First-principles data

Y₂O₃ glass, reaction Y-O + HBr → Y-Br + H-O of one molecule with one Y-O bond, at a 2.45 Å Y–O bond taken as representative, attacked Y coordinated to 7 O, leaving O to 4 Y at angles of 88°, 91° and 141° to the bond, before the molecule approaches
functional: r²SCAN+rVV10
remark: a learned potential made the glass
Bader charge on Y at the site of attack: 2.19 e
q_Bader(leaving O): -1.46 e